Simulation summary

At the r2SCAN meta-GGA level, Ni3VW2O12 (P2/c) shows a magnetic moment of 0.28 μB/atom.
At the r2SCAN meta-GGA level, AcNiC₂ (No. 26) shows a magnetic moment of 0.00 μB/atom.
At the r2SCAN+rVV10 level, TlAgZnGeS4 (I-4) shows a magnetic moment of 0.00 μB/atom.
At the r2SCAN meta-GGA level, Co2Pt7 (P-31m) shows a magnetic moment of 0.71 μB/atom.